Simulation summary

* rhombohedral SnCoSc$_2$O$_6$ (No. 146), substitutional N on the O site (site 1 of 2), 1 in 24: PBEsol (remark: doubtful: two programs disagree under PBEsol) net magnetic moment of the simulation cell (spin only) 13 Bohr magnetons
* monoclinic AlSc$_5$YN$_7$ (No. 8), substitutional C on the N site (site 2 of 7), 1 in 14: LDA (remark: doubtful) net magnetic moment of the simulation cell (spin only) 0.163 Bohr magnetons, largest single-site spin moment (m$_{max}$) 0.060 Bohr magnetons
* V2OF4 (P-1), neutral O vacancy, 28-atom cell: PBEsol+U net magnetic moment of the simulation cell (spin only) 18 Bohr magnetons, largest single-site spin moment (m$_{max}$) 2.749 Bohr magnetons
* mullite-type Al$_4$Bi$_2$O$_9$, substitutional Ti on the Al site (6-fold site), 1 in 8: r2SCAN+D3(BJ) net magnetic moment of the simulation cell (spin only) 0.944 Bohr magnetons, largest single-site spin moment (m$_{max}$) 0.627 Bohr magnetons